Computed values

According to HSE06 on r2SCAN geometries, a Zn atom (bonded to 4 O at 1.92 to 2.07 Å) in amorphous InGaZnO4 (cooled at 270 K/ps) (defect-free, quenched sample 8) (remark: such values missed their lab check; a learned potential made the glass; the sign means little, as η is near 1) has a nuclear quadrupole coupling constant C_Q of ⁶⁷Zn of 21.3 MHz.